DFT results

Compound, Symmetry, System, Theory, Remark, Result
TaNbW2Mo8, P-1, "+2.4% biaxial strain in the (100) plane, other dimensions held", PBEsol, without LO-TO splitting, top zone-centre optical mode 257 cm^-1
W4ZnGeC2, P-6m2, -, PBEsol, -, volume per atom 13.0 Å³/atom